Task: estimate the HSE06 with spin-orbit coupling result for orthorhombic BaTa$_{2}$Se$_{4}$ [Pmm2].
Answer: calculated band gap 0.75 eV

Q: What does r²SCAN give for LuMn2Al4 [I4/mmm]?
A: The calculated band gap is 0.00 eV.

Q: What does HSE06 give for Zn3TeO6 [C2/c]?
A: The calculated band gap is 3.24 eV.

Task: estimate the HSE06+D3 result for orthorhombic ScSn$_{2}$SbS$_{6}$ [Pmn2$_{1}$].
Answer: calculated band gap 1.79 eV

Task: estimate the r²SCAN result for Ba2NiThO6 [R-3m].
Answer: calculated band gap 1.60 eV

Q: What does r2SCAN+rVV10 give for rhombohedral Y$_{2}$ScNi$_{2}$Bi$_{5}$ [R$\bar{3}$m]?
A: The calculated band gap is 0.00 eV.

Q: What does r2SCAN+rVV10 give for HfVFe [Imma]?
A: The calculated band gap is 0.00 eV.

Task: estimate the HSE06 result for monoclinic V$_{2}$MoO$_{8}$ [C2/m].
Answer: calculated band gap 0.83 eV

Task: estimate the r2SCANh result for orthorhombic BaZrSe$_{3}$ [Pnma].
Answer: calculated band gap 1.48 eV

Q: What does r²SCAN give for tetragonal Mo$_{6}$AgC [P4/nmm]?
A: The calculated band gap is 0.00 eV.

Task: estimate the r²SCAN result for cubic MnCoRhAs [F$\bar{4}$3m].
Answer: calculated band gap 0.00 eV

Task: estimate the r2SCAN+rVV10 result for HgAs2O6 [P-31m].
Answer: calculated band gap 1.51 eV

Q: What does r2SCAN+rVV10 give for Ti3Mn2 [I4/mmm]?
A: The calculated band gap is 0.00 eV.

Q: What does r²SCAN give for Na3TbHfO5 [C2/m] (remark: 4f levels left out)?
A: The calculated band gap is 5.06 eV.

Task: estimate the r²SCAN result for Y3ScP4 [R-3m].
Answer: calculated band gap 0.00 eV

Task: estimate the r²SCAN result for hexagonal LiLaGe [P$\bar{6}$2m] (no spin).
Answer: calculated band gap 0.00 eV